- P penetration TS at Ti5Si3(0001) (Si/Ti-terminated), between the most stable adsorbed and absorbed (≤ 2.15 Å deep) states of P, at 2.1 atoms/nm²: rev-vdW-DF2 Δz of P from the topmost clean-surface atoms (positive outward) 0.19 Å, P–Ti nearest-neighbour distance 2.19 Å, P–Si nearest-neighbour distance 2.33 Å, Bader net atomic charge Q(P) -1.24 e
- transition state for diffusion of P into the Si-terminated C54-TiSi2(111) surface, axes a < b < c, 1.5 P atoms/nm², between its most stable site on the surface and that up to 2.15 Å deep: rev-vdW-DF2 (remark: the clean surface is partly reconstructed; the saddle leads to a state with a displaced host atom) Δz of P from the topmost clean-surface atoms (positive outward) -1.28 Å, P–Ti nearest-neighbour distance 2.33 Å, P–Si nearest-neighbour distance 2.35 Å, Bader net atomic charge Q(P) -1.35 e
- interstitial P atom beneath the Cu(100) surface, P coverage of 1.7 atoms/nm², most favorable site 2.15 to 4.3 Å beneath the surface: rev-vdW-DF2 Δz of P from the topmost clean-surface atoms (positive outward) -3.89 Å, P–Cu nearest-neighbour distance 2.09 Å, Bader net atomic charge Q(P) -0.30 e